DFT results

MgO (space group Fm-3m), N on O's site next to a vacancy of Mg, charge 0, spin 1/2, about Cs symmetry, nucleus: O with 1 N at 1.42 Å and 3 Mg at 1.99 to 2.29 Å, 1.42 Å from the atom with the most spin by r2SCAN on HSE06 geometries (remark: this charge is never the stable one; in a test radical the isotropic part was over 25% off the all-electron value) → isotropic ¹⁷O hyperfine coupling a -35.1 MHz, axial ¹⁷O hyperfine coupling b (A∥ = a + 2b) -34.8 MHz
hexagonal lanthanum sesquioxide, aluminum–zirconium defect pair (Al_La–Zr_La), charge 0, spin 1/2, about Cs symmetry, nucleus: O with 1 Zr at 2.05 Å and 3 La at 2.40 to 2.46 Å, 2.05 Å from the atom with the most spin, mean of 2 alike by HSE (remark: this charge is never the stable one) → isotropic ¹⁷O hyperfine coupling a -2.50 MHz, axial ¹⁷O hyperfine coupling b (A∥ = a + 2b) -4.37 MHz, quadrupole coupling eQVzz/h of ¹⁷O -0.57 MHz, field-gradient asymmetry η 0.08, net spin on the atom (in its Voronoi cell) 0.061 electrons, net p spin on the atom (in its PAW sphere) 0.013 electrons
corundum (aluminum(III) oxide), fluorine–gallium defect pair (F_O–Ga_Al), charge 0, spin 1/2, about C1 symmetry, nucleus: O with 3 Al at 1.82 to 1.92 Å and 1 Ga at 1.94 Å, 1.94 Å from the atom with the most spin by DD-PBE0 on HSE06 geometries (remark: this charge is never the stable one) → isotropic ¹⁷O hyperfine coupling a -121 MHz, axial ¹⁷O hyperfine coupling b (A∥ = a + 2b) -14.7 MHz, quadrupole coupling eQVzz/h of ¹⁷O 2.06 MHz, net spin on the atom (in its Voronoi cell) 0.093 electrons
alpha-quartz silicon(IV) oxide, sulfur–zirconium defect pair (S_O–Zr_Si), charge -1, spin 1/2, about C1 symmetry, nucleus: O with 2 Si at 1.61 to 1.62 Å, 3.49 Å from the atom with the most spin by PBEsol on HSE06 geometries → isotropic ¹⁷O hyperfine coupling a -18.6 MHz, axial ¹⁷O hyperfine coupling b (A∥ = a + 2b) -0.62 MHz, quadrupole coupling eQVzz/h of ¹⁷O -5.21 MHz, net spin on the atom (in its Voronoi cell) 0.028 electrons
rutile GeO2 (space group P42/mnm), Al on Ge's site next to Ga on Ge's site, charge 0, spin 1, about Cs symmetry, nucleus: O with 1 Ge at 1.95 Å, 1 Al at 2.00 Å and 1 Ga at 2.06 Å, with the most spin by PBEsol on HSE06 geometries (remark: not a gapped ground state in this method) → isotropic ¹⁷O hyperfine coupling a -10.5 MHz, axial ¹⁷O hyperfine coupling b (A∥ = a + 2b) -38.9 MHz, quadrupole coupling eQVzz/h of ¹⁷O -4.81 MHz, net spin on the atom (in its Voronoi cell) 0.522 electrons
m-zirconium(IV) oxide, zirconium-site barium (Ba_Zr), charge -1, spin 1/2, about C1 symmetry, nucleus: O with 2 Zr at 2.01 to 2.08 Å, 1 O at 2.05 Å and 1 Ba at 2.46 Å, 2.05 Å from the atom with the most spin by HSE (remark: this charge is never the stable one) → isotropic ¹⁷O hyperfine coupling a -65.3 MHz, axial ¹⁷O hyperfine coupling b (A∥ = a + 2b) -74.4 MHz, quadrupole coupling eQVzz/h of ¹⁷O -6.73 MHz, field-gradient asymmetry η 0.31, net spin on the atom (in its Voronoi cell) 0.443 electrons, net s spin on the atom (in its PAW sphere) 0.011 electrons
monoclinic hafnium(IV) oxide (space group No. 14), indium–tin defect pair (In_Hf–Sn_Hf), charge 0, spin 1/2, about C1 symmetry, nucleus: O with 3 Hf at 2.04 to 2.19 Å, 2.68 Å from the atom with the most spin by PBEsol on HSE06 geometries (remark: a lower, rearranged state exists) → isotropic ¹⁷O hyperfine coupling a -7.21 MHz, axial ¹⁷O hyperfine coupling b (A∥ = a + 2b) -13.1 MHz, net spin on the atom (in its Voronoi cell) 0.084 electrons
wurtzite ZnO (space group P63mc), N on O's site next to interstitial Li, charge +1, spin 1/2, about Cs symmetry, nucleus: O with 1 Li at 1.92 Å and 4 Zn at 2.02 to 2.08 Å, 3.03 Å from the atom with the most spin, mean of 2 alike by DD-PBE0 on HSE06 geometries → isotropic ¹⁷O hyperfine coupling a -6.24 MHz, axial ¹⁷O hyperfine coupling b (A∥ = a + 2b) -3.78 MHz, quadrupole coupling eQVzz/h of ¹⁷O 0.35 MHz, net spin on the atom (in its Voronoi cell) 0.020 electrons